First-principles data

According to optB88-vdW, HfNb3O8 (space group Immm, No. 71) has a mean density of states in a window of roughly ±0.4 eV centred on E_F of 0.310 states/eV per atom.
At the PBE+D3(BJ) level, a sheet of Janus PtSSe (space group P3m1) (1 layer) (remark: doubtful) shows an electron affinity χ of 4.1 eV.
According to PBE+D3(BJ), a sheet of WTe2 (space group Pmn21) (2 layers) has an average nearest-neighbor distance of 2.748 Å, a thickness excluding van der Waals radii of 11.07 Å and a mean spacing of neighbouring layers of 6.888 Å.
At the vdW-DF-C09 level, L12 FeNi3 (space group Pm-3m, No. 221) (remark: doubtful) shows a Fermi velocity averaged over the Fermi surface of 3.242 10⁵ m/s.
At the PBEsol level, Al6CuPt2(10-10) (space group P-3m1, No. 164) (3.6 Å film) (remark: doubtful: it includes the strain energy of another functional's geometry) shows a surface formation energy of 1.7 J m⁻².
At the PBEsol level, a neutral niobium vacancy in TiNb2Sr3O9 (space group P-3m1, No. 164) (30-atom cell, from the pure elements) shows a formation energy E_f of 6.2 eV.
According to r²SCAN+D3(BJ), a 2D sheet of MoSeTe (space group R3m, No. 160) (1 layer) has an average nearest-neighbor distance of 2.598 Å, a thickness excluding van der Waals radii of 3.455 Å and a lattice parameter along the a axis of 3.420 Å.
According to PBEsol, TaZrC2(110) (space group P4/mmm, No. 123) (9.2 Å film) (remark: doubtful: it includes the strain energy of another functional's geometry) has a surface formation energy of 1.8 J m⁻².
At the HSE06@PBE level, a sheet of Sn2SSe (space group Amm2) (1 layer) shows a calculated bandgap of 1.6 eV.
At the PBEsol level, a (100) slab of MgSiO3 (about 10 Å thick (on the ordered crystal's own axes), with Ge for the outermost Si) shows an average nearest-neighbor distance of 1.808 Å, a thickness excluding van der Waals radii of 9.467 Å and a distance from a substituted site to the nearest host atom in the film of 1.737 Å.
At the HSE06 level, Hg2SeTe(11-20) (space group P3m1, No. 156) (4.5 Å film) shows a calculated E_g^dir of 2.232 eV.
According to PBEsol, Pb2SSe(100) (space group Pmn2_1, No. 31) (8.6 Å film) has an average nearest-neighbor distance of 2.781 Å, a height difference between the highest and lowest nuclei in the film of 6.433 Å and a min. internuclear distance of 2.726 Å.
At the PBEsol level, Cd4As2S(11-20) (space group P3m1, No. 156) (6.7 Å film) shows an E_vac − E_VBM of 5.2 eV.
According to LDA, vanadium on the germanium site (4-fold site) in cubic spinel Ge3N4 (1 in 12) has an energy of substitution of -0.5 eV.
According to PBEsol, arsenic on the selenium site in B1 PbSe (1 in 16) has an energy of substitution of 1.6 eV.
According to MACE-MPA-0+D3(BJ) (machine-learned potential), Hf2ZrS2Se4 (space group Cm) has an atomic volume of 23 Å^3/atom.
According to PBE+D3(BJ), tellurium on the chlorine site in orthorhombic CaCl2 (space group Pnnm, No. 58) (1 in 16) has a net spin magnetic moment per cell of 1 μ_B and a largest atomic spin magnetic moment of 0.851 μ_B.
According to PET-OMAD-S (machine-learned potential), arsenic on the silicon site (next to 3 Ge, 2 Si and 5 W) in W3GeSi5 (space group Fmm2, No. 42) (1 in 15) has an energy of substitution of 1.0 eV.
At the PBE level, carbon on the nitrogen site (next to 4 Hf and 2 Zr) in ZrHfN2 (space group P-1, No. 2) (1 in 16) shows a mean density of states in a window of roughly ±0.4 eV centred on E_F of 0.310 states/eV per atom.
According to r2SCAN, V3NbO8 (space group Pmm2, No. 25) has a mean density of states in a window of roughly ±0.4 eV centred on E_F of 0.233 states/eV per atom, a spin polarisation in the vicinity of the Fermi level of 97.94 % and a largest atomic spin magnetic moment of 1.473 μ_B.
According to PBE, GaInSbAs (space group R3m, No. 160) has a calculated bandgap of 0.0 eV.
At the PBE+D3(BJ) level, a 2D sheet of SnHfS4 (space group C2/m, No. 12) (1 layer) shows an electron affinity χ of 6.2 eV.
At the r2SCAN level, a neutral arsenic-on-aluminum antisite defect in AlGaPAs (space group R3m, No. 160) (28-atom cell, from the pure elements) shows a formation energy E_f of 3.0 eV.
According to PBEsol, Ni2PtFe3 (space group C2/m, No. 12) has an atomic volume of 12 Å^3/atom.
At the r2SCAN level, neutral interstitial phosphorus in GaIn5P4As2 (space group P1, No. 1) (24-atom cell, from the pure elements) (remark: doubtful: it includes the strain energy of another functional's geometry) shows a formation energy E_f of 3.1 eV.
According to PBE, Al3Rh(111) (space group Pm-3m, No. 221) (11.1 Å film) (remark: doubtful: it includes the strain energy of another functional's geometry) has a surface formation energy of 0.6 J m⁻².
According to PBE, P substituting for Si (site 2 of 4) in MoSi2C3 (space group P3m1) (1 in 16) has a mean density of states in a window of roughly ±0.4 eV centred on E_F of 0.256 states/eV per atom.
At the PBEsol level, lithium on the nickel site in NiO (space group R-3m, No. 166) (1 in 14) shows a lattice parameter along the a axis of 2.908 Å, a c-axis lattice parameter of 7.093 Å, an average distance from the dopant site to its 6 nearest neighbors of 2.131 Å and a volumetric strain based on volume per atom of -0.965 %.
At the PBE level, arsenic on the silicon site (site 6 of 7) in Ge3Si7 (space group Cm, No. 8) (1 in 21) shows a lattice parameter along the a axis of 6.839 Å, a lattice constant b of 3.945 Å, a c-axis lattice parameter of 16.12 Å, an average distance from the dopant site to its 4 nearest neighbors of 2.474 Å and a volumetric strain based on volume per atom of 0.415 %.
According to PBE, a neutral Al interstitial in MgCu2-type SrAl2 (space group Fd-3m) (24-atom cell, Al-rich) (remark: doubtful: it includes the strain energy of another functional's geometry) has a formation energy E_f of 2.1 eV.
At the PBE+D4 level, a neutral Ga-on-Se antisite (site 2 of 2) in InGa3Te2Se2 (space group P3m1) (32-atom cell) (remark: doubtful: the moment doesn't fit the electron count, so bands are partly filled on this k-mesh) shows a net spin magnetic moment per cell of 0.556 μ_B and a largest atomic spin magnetic moment of 0.187 μ_B.
At the PBEsol level, Li2TaNbO6 (space group R3) shows a heat of formation of -2.7 eV/atom.